Computed values

Task: estimate the DFT-HSE06 result for Hf2WGa3 in R-3m.
Answer: compression modulus 158 GPa